gas-phase dissociative ionization e⁻ + Pd(allyl)2 → Pd(allyl) + allyl⁺ + 2 e⁻ / r²SCAN-D4//ωB97X-D3(BJ) (remark: not checked against measurements) / thermochemical threshold energy at 0 K 11.31 eV